{"formula": "ordered Sc0.8In0.2N", "sg": "R-3m, rhombohedral", "case": "+2.25% shear strain between [0001] and [1-100]", "xc": "GGA-PBEsol", "average nearest-neighbor distance ⟨d_NN⟩ [angstrom]": 2.222, "shortest In–X distance (X in the first shell) [angstrom]": 2.259, "longest center-to-vertex distance in the In coordination polyhedron [angstrom]": 2.325}
{"formula": "ZrZnP", "sg": "P-62m, hexagonal", "case": "+2.4% uniaxial strain along [0001], other dimensions held", "xc": "GGA-PBE", "average nearest-neighbor distance ⟨d_NN⟩ [angstrom]": 2.556, "shortest Zn–X distance (X in the first shell) [angstrom]": 2.526, "longest center-to-vertex distance in the Zn coordination polyhedron [angstrom]": 2.587}
{"formula": "InAl2As3", "sg": "P3m1", "case": "on the lattice of InAl2Sb3", "xc": "GGA-PBEsol", "average nearest-neighbor distance ⟨d_NN⟩ [angstrom]": 2.669, "average distance from the As site to its 4 nearest neighbors [angstrom]": 2.722}
{"formula": "CoNiGeSi", "sg": "P2_1, monoclinic", "case": "-1.5% biaxial strain in the (010) plane, other dimensions held", "xc": "GGA-PBE", "average nearest-neighbor distance ⟨d_NN⟩ [angstrom]": 2.355, "shortest Si–X distance (X in the first shell) [angstrom]": 2.340, "longest center-to-vertex distance in the Si coordination polyhedron [angstrom]": 2.842}
{"formula": "Tl3SbTe3", "sg": "R3m, rhombohedral", "case": "+2.25% shear strain between [0001] and [11-20]", "xc": "GGA-PBEsol", "average nearest-neighbor distance ⟨d_NN⟩ [angstrom]": 3.012}
{"formula": "Sn6SeTe5", "sg": "P2/m, monoclinic", "case": "on the lattice of Pb6SeTe5", "xc": "r²SCAN", "average nearest-neighbor distance ⟨d_NN⟩ [angstrom]": 3.209, "average distance from the Sn site to its 6 nearest neighbors [angstrom]": 3.239}
{"formula": "AgNiCu2", "sg": "P4mm, tetragonal", "case": "on the lattice of CoNiCu2", "xc": "GGA-PBEsol", "average nearest-neighbor distance ⟨d_NN⟩ [angstrom]": 2.408, "average distance from the Ag site to its 12 nearest neighbors [angstrom]": 2.554}
{"formula": "ordered AlSe0.5S0.5", "case": "2D sheet, on the lattice of Ga2SeS", "xc": "GGA-PBEsol", "average nearest-neighbor distance ⟨d_NN⟩ [angstrom]": 2.394, "thickness between the outermost atoms [angstrom]": 4.802, "average distance from the Al site to its 4 nearest neighbors [angstrom]": 2.441}
{"formula": "Pt2Ge", "sg": "P6_3/mmc, hexagonal", "case": "on the lattice of Ni2Ge", "xc": "GGA-PBEsol", "average nearest-neighbor distance ⟨d_NN⟩ [angstrom]": 2.367, "avg. 1NN shell distance (Pt site) [angstrom]": 2.561}
{"formula": "Hf2ZrVN4", "sg": "Pmm2, orthorhombic", "case": "on the lattice of Hf2ZrTiN4", "xc": "GGA-PBE", "average nearest-neighbor distance ⟨d_NN⟩ [angstrom]": 2.199, "average distance from the V site to its 6 nearest neighbors [angstrom]": 2.254}
{"formula": "Ba2OS", "sg": "R-3m, rhombohedral", "case": "+2% biaxial strain in the (0001) plane, other dimensions held", "xc": "GGA-PBEsol", "average nearest-neighbor distance ⟨d_NN⟩ [angstrom]": 2.929, "shortest Ba–X distance (X in the first shell) [angstrom]": 2.864, "longest center-to-vertex distance in the Ba coordination polyhedron [angstrom]": 3.121}
{"formula": "VO2", "sg": "Pnma, orthorhombic", "case": "+1.8% shear strain between [100] and [001]", "xc": "GGA-PBEsol", "average nearest-neighbor distance ⟨d_NN⟩ [angstrom]": 1.790, "shortest V–X distance (X in the first shell) [angstrom]": 1.751, "longest center-to-vertex distance in the V coordination polyhedron [angstrom]": 1.941}
{"formula": "TaNb2C3", "sg": "P-3m1", "case": "on the lattice of TaNb2N3", "xc": "GGA-PBE", "average nearest-neighbor distance ⟨d_NN⟩ [angstrom]": 2.205, "average distance from the C site to its 6 nearest neighbors [angstrom]": 2.211}
{"formula": "YScTa2O8", "sg": "P2", "case": "+2% uniaxial strain along [010], other dimensions held", "xc": "GGA-PBEsol", "average nearest-neighbor distance ⟨d_NN⟩ [angstrom]": 1.971, "shortest Ta–X distance (X in the first shell) [angstrom]": 1.896, "longest center-to-vertex distance in the Ta coordination polyhedron [angstrom]": 2.178}
{"formula": "YLuSi2O7", "sg": "C2, monoclinic", "case": "+1.6% biaxial strain in the (001) plane, other dimensions held", "xc": "GGA-PBE", "average nearest-neighbor distance ⟨d_NN⟩ [angstrom]": 1.765, "shortest O–X distance (X in the first shell) [angstrom]": 1.651, "longest center-to-vertex distance in the O coordination polyhedron [angstrom]": 1.658}
{"formula": "ordered PdGe0.25Si0.75", "sg": "Pm, monoclinic", "case": "on the lattice of Ni4GeSi3", "xc": "LDA", "average nearest-neighbor distance ⟨d_NN⟩ [angstrom]": 2.308, "average distance from the Pd site to its 10 nearest neighbors [angstrom]": 2.468}
{"formula": "PdPtGeSi", "sg": "Pm, monoclinic", "case": "-4.5% biaxial strain in the (100) plane, other dimensions held", "xc": "GGA-PBE", "average nearest-neighbor distance ⟨d_NN⟩ [angstrom]": 2.433, "shortest Si–X distance (X in the first shell) [angstrom]": 2.411, "longest center-to-vertex distance in the Si coordination polyhedron [angstrom]": 2.865}
{"formula": "La3Ti2AlO9", "sg": "P-3m1, trigonal", "case": "+1.5% shear strain between [0001] and [11-20]", "xc": "GGA-PBE", "average nearest-neighbor distance ⟨d_NN⟩ [angstrom]": 2.080, "shortest Al–X distance (X in the first shell) [angstrom]": 1.885, "longest center-to-vertex distance in the Al coordination polyhedron [angstrom]": 1.912}
{"formula": "rutile HfO2", "sg": "P4_2/mnm, tetragonal", "case": "+1.6% biaxial strain in the (001) plane, other dimensions held", "xc": "GGA-PBEsol", "average nearest-neighbor distance ⟨d_NN⟩ [angstrom]": 2.090, "shortest O–X distance (X in the first shell) [angstrom]": 2.090, "longest center-to-vertex distance in the O coordination polyhedron [angstrom]": 2.110}
{"formula": "Bi3SbSeTe5", "sg": "Pm", "case": "-2.4% uniaxial strain along [100], other dimensions held", "xc": "PBE+D3(BJ)", "average nearest-neighbor distance ⟨d_NN⟩ [angstrom]": 2.993, "shortest Te–X distance (X in the first shell) [angstrom]": 2.957, "longest center-to-vertex distance in the Te coordination polyhedron [angstrom]": 3.271}
{"formula": "ScYN2", "sg": "P4/mmm, tetragonal", "case": "on the lattice of GdYN2", "xc": "GGA-PBEsol", "average nearest-neighbor distance ⟨d_NN⟩ [angstrom]": 2.445, "average distance from the Sc site to its 6 nearest neighbors [angstrom]": 2.445}
{"formula": "PrFe2Ge2", "sg": "I4/mmm", "case": "+2.25% shear strain between [100] and [001]", "xc": "GGA-PBEsol", "average nearest-neighbor distance ⟨d_NN⟩ [angstrom]": 2.467, "shortest Fe–X distance (X in the first shell) [angstrom]": 2.305, "longest center-to-vertex distance in the Fe coordination polyhedron [angstrom]": 2.319}
{"formula": "Cr2ZrCN2", "sg": "I4mm, tetragonal", "case": "-3.6% biaxial strain in the (001) plane, other dimensions held", "xc": "r²SCAN", "average nearest-neighbor distance ⟨d_NN⟩ [angstrom]": 2.046, "shortest Cr–X distance (X in the first shell) [angstrom]": 1.973, "longest center-to-vertex distance in the Cr coordination polyhedron [angstrom]": 2.212}
{"formula": "AgCuSnSe3", "sg": "Cm, monoclinic", "case": "+1.5% uniaxial strain along [100], other dimensions held", "xc": "GGA-PBEsol", "average nearest-neighbor distance ⟨d_NN⟩ [angstrom]": 2.461, "shortest Cu–X distance (X in the first shell) [angstrom]": 2.385, "longest center-to-vertex distance in the Cu coordination polyhedron [angstrom]": 2.436}
{"formula": "Sc2Ni2Sn", "sg": "P4/mbm", "case": "+1.5% uniaxial strain along [001], other dimensions held", "xc": "GGA-PBE", "average nearest-neighbor distance ⟨d_NN⟩ [angstrom]": 2.637, "shortest Sc–X distance (X in the first shell) [angstrom]": 2.702, "longest center-to-vertex distance in the Sc coordination polyhedron [angstrom]": 2.730}
{"formula": "Ti2SiGe", "sg": "Pmmm", "case": "+1.12% shear strain between [001] and [010]", "xc": "GGA-PBEsol", "average nearest-neighbor distance ⟨d_NN⟩ [angstrom]": 2.615, "shortest Ti–X distance (X in the first shell) [angstrom]": 2.615, "longest center-to-vertex distance in the Ti coordination polyhedron [angstrom]": 2.892}
{"formula": "Co3NiSi4", "sg": "R3, rhombohedral", "case": "on the lattice of Co3PdSi4", "xc": "GGA-PBEsol", "average nearest-neighbor distance ⟨d_NN⟩ [angstrom]": 2.339, "average distance from the Ni site to its 13 nearest neighbors [angstrom]": 2.574}
{"formula": "GeZr4O10", "sg": "I4/mmm, tetragonal", "case": "on the lattice of HfZr4O10", "xc": "GGA-PBEsol", "average nearest-neighbor distance ⟨d_NN⟩ [angstrom]": 2.184, "average distance from the Ge site to its 8 nearest neighbors [angstrom]": 2.156}
{"formula": "TaVO5", "sg": "Pmn2_1, orthorhombic", "case": "on the lattice of TaNbO5", "xc": "GGA-PBEsol", "average nearest-neighbor distance ⟨d_NN⟩ [angstrom]": 1.820, "average distance from the V site to its 6 nearest neighbors [angstrom]": 1.985}
{"formula": "ScCu2InO4", "sg": "P312, trigonal", "case": "on the lattice of ScCu2GaO4", "xc": "GGA-PBEsol", "average nearest-neighbor distance ⟨d_NN⟩ [angstrom]": 1.853, "average distance from the In site to its 6 nearest neighbors [angstrom]": 2.112}
{"formula": "MgSiSb2", "sg": "P4/mmm, tetragonal", "xc": "GGA-PBEsol", "remark": "doubtful", "average nearest-neighbor distance ⟨d_NN⟩ [angstrom]": 3.038, "lattice parameter a [angstrom]": 3.636, "lattice parameter c [angstrom]": 6.665}
{"formula": "auricupride (AuCu3)", "case": "+1.6% biaxial strain in the (001) plane, other dimensions held", "xc": "r²SCAN", "average nearest-neighbor distance ⟨d_NN⟩ [angstrom]": 2.664, "shortest Au–X distance (X in the first shell) [angstrom]": 2.664, "longest center-to-vertex distance in the Au coordination polyhedron [angstrom]": 2.685}